Task: estimate the DFT-LDA result for Cl2CuLi4N (space group Immm, No. 71) (remark: without LO-TO splitting).
Answer: highest optical phonon frequency at Γ 854 cm-1

Q: What does MGGAC give for DyRh2Si2 (space group I4/mmm, No. 139)?
A: The magnetic moment is 0.97 μB/atom.

Q: What does vdW-DF2 give for Re replacing Ti in LN-type O3TiZn (substitution level 1/8)?
A: The net spin magnetic moment per cell is 3.002 μB.

Task: estimate the HSE06 hybrid DFT result for the (1 0 0) Pt3Rh surface (space group I4/mmm, No. 139) (3.9 Å thin film) (remark: doubtful: it includes the strain energy of another functional's geometry).
Answer: surface energy γ 2.16 J m⁻²

Task: estimate the HSE06 hybrid DFT result for the (1 1 1) Ir3W surface (space group Pm-3m, No. 221) (6.7 Å thin film) (remark: doubtful: it includes the strain energy of another functional's geometry).
Answer: surface energy γ 2.74 J m⁻²

Task: estimate the r2SCAN+D3(BJ)-ATM result for Ge substituting for O (4-fold site) in BaZrO3 (space group I4/mcm) (1 in 24).
Answer: net spin magnetic moment per cell 2 μB and largest on-site spin moment 0.698 μB

Task: estimate the r2SCAN meta-GGA result for a neutral Ir-on-Al antisite in AlIrTa (space group P-62m, No. 189) (periodic cell with 27 atoms).
Answer: density of states N(E) averaged over approximately E_F ± 0.4 eV 0.390 states/eV per atom

Task: estimate the DFT (PBEsol) result for Mn replacing Ti in Al5CuTi (space group R3m, No. 160) (substitution level 1/4).
Answer: a 2.801 angstrom, lattice constant c 47.02 angstrom, average bond length at the dopant site (12 nearest neighbors) 2.733 angstrom and atomic volume change ΔΩ/Ω_0 -1.501 %